First-principles data

r²SCAN+U gives Mn3SiO4F2 (210) (space group Pnma, No. 62) (Mn termination above F (out of OF), O (out of OF) and MnSiO2) a surface energy of 1.00 J/m2.
r²SCAN+rVV10 gives LaHP2O7·3H2O (space group Aea2, No. 41) an exfoliation energy of 28.7 meV/Å², an exfoliation energy of 33 meV/atom, an exfoliation energy without relaxing the layer of 44.2 meV/Å² and a layer ionisation energy of 7.62 eV.
HSE06 gives Ba2CoO4 (101) (space group Pnma, No. 62) (2 O termination above Ba, from the bulk band edges) an ionization energy of 5.58 eV.
HSE06 gives nickel on the copper site (Ni_Cu) in Cu2BeSiSe4 (space group I-42m, No. 121) a transition level above valence band (+1/0) of 0.13 eV and a transition level below conduction band (+1/0) of 1.57 eV.
r²SCAN with HSE06 band edges gives the zirconium vacancy (V_Zr) in Hf7ZrO16 (space group P-1, No. 2) (under the most favorable growth conditions for the defect) (remark: further charges may be stable) a formation energy with Fermi level in mid gap of 2.55 eV.
r²SCAN with HSE06 band edges gives fluorine on the oxygen site (F_O) in pucherite (bismuth vanadium tetraoxide) (Wyckoff position 8d at (0.15, 0.31, 0.04)) a transition level above valence band (+1/0) of 2.54 eV and a transition level below conduction band (+1/0) of 1.19 eV.
r²SCAN predicts that Ba8CuIn2 (100) (space group C2/m, No. 12) (Ba termination above Cu and, on the other side, Ba termination above Ba and In) has a mean surface energy of 0.43 J/m² and a mean tensile surface stress averaged over directions of 0.4 N/m.
PBE0 predicts that Fe on Al's site in wurtzite AlN (space group P63mc) has a transition level above valence band (+1/0) of 0.77 eV and a transition level above valence band (0/-1) of 3.76 eV. In the lab, AlN (P63mc) shows a defect level above the valence band of 3 eV (polycrystal, for Fe, acceptor, (-/0) transition, photoluminescence excitation spectroscopy).
r²SCAN with HSE06 band edges predicts that Ge vacancy in La2MgGeO6 (space group R-3) (remark: further charges may be stable) has an emission width at 300 K (electron capture at charge -3) of 0.62 eV.
r²SCAN+rVV10 with HSE06 band edges gives V on Ag's site in BaAgTeF (space group P4/nmm) a transition level above valence band (+2/+1) of 0.11 eV, a transition level below conduction band (+2/+1) of 2.41 eV, a transition level above valence band (+1/0) of 1.40 eV, a transition level below conduction band (+1/0) of 1.12 eV, a transition level above valence band (0/-1) of 2.05 eV and a transition level below conduction band (0/-1) of 0.47 eV.
r²SCAN with HSE06 band edges gives an oxygen interstitial (O_i) in MgZnO2 (space group R-3m, No. 166) (under the most favorable growth conditions for the defect) (remark: further charges may be stable) a formation energy with Fermi level in mid gap of 3.38 eV.
CCSD(T) embedded in RPA+ gives N migration by the interstitial mechanism in Al2O3 (corundum, charge -3) (remark: this method missed its lab check) a migration barrier (in all three dimensions) of 2.53 eV.
HSE06 gives I vacancy in Na2B12I12 (space group P-1) (site 2i at 0.33 0.49 0.24) a transition level above valence band (+1/0) of 0.41 eV and a transition level below conduction band (+1/0) of 2.30 eV.
r²SCAN with HSE06 band edges predicts that strontium on the potassium site (Sr_K) in β-potassium tetrahydridoborate has a unpaired electrons (charge +1) of 0.00 and a unpaired electrons (charge 0) of 1.
HSE06 gives interstitial Ge in Ca2GeO4 (space group Pnma) (remark: further charges may be stable) a transition level above valence band (+4/+2) of 1.89 eV, a transition level below conduction band (+4/+2) of 3.60 eV, a transition level above valence band (+2/+1) of 3.43 eV, a transition level below conduction band (+2/+1) of 2.06 eV, a transition level above valence band (+1/0) of 3.89 eV and a transition level below conduction band (+1/0) of 1.60 eV.
r²SCAN with HSE06 band edges predicts that the lanthanum vacancy (V_La) in LaSb5O12 (space group R-3m, No. 166) (remark: further charges may be stable) has a unpaired electrons (charge 0) of 1 and a unpaired electrons (charge -3) of 0.00.
HSE06 predicts that the (001) face of anorpiment (arsenious sulfide) (S termination above As, S, As, S and S, from the bulk band edges) has an ionization energy of 6.03 eV.
r²SCAN with HSE06 band edges gives Ga vacancy in Ga2SiSe (space group I-42d) a zero phonon line (hole capture at charge -2) of 1.44 eV, a relaxation energy (hole capture at charge -2) of 0.33 eV, a mean phonon energy (hole capture at charge -2) of 17 meV, a lower bound on the Huang Rhys factor (hole capture at charge -2) of 19.0, a classical barrier to nonradiative capture (hole capture at charge -2) of 0.94 eV and an emission peak if radiative (hole capture at charge -2) of 1.11 eV.
HSE06 gives a substitutionally disordered alloy of LaV0.75Co0.25O3 (space group P21/c, No. 14) a calculated band gap of 1.85 eV.
r²SCAN gives the (001) surface of CrB-type VB (space group Cmcm) (ending in VB over VB) an outer atoms move out from slab middle (V) of -0.07 Å and an outer atoms move out from slab middle (B) of -0.05 Å.
r²SCAN gives Co3InSnS2 (space group R-3m) an energy above hull of 34 meV/atom, a cohesive energy of 4.01 eV/atom, a density of 7.32 g/cm³ and a formation energy with spin-orbit coupling of -0.328 eV/atom.
r²SCAN predicts that MnP-type nickel monosilicide (011) (space group Pnma, No. 62) (Si termination above Ni) has an outer atoms move out from slab middle (Si) of -0.14 Å.
r²SCAN predicts that Sr2Cu2ZnO2S2 (001) (space group I4/mmm, No. 139) (half a plane of S termination above 2 Cu, from the bulk band edges) has an electron affinity of 4.85 eV.
r²SCAN predicts that a self-trapped hole polaron in Ta2Pt3Se8 (space group Pbam, No. 55) (remark: no self-trapped carrier was found) has a trapping energy of 0.00 eV.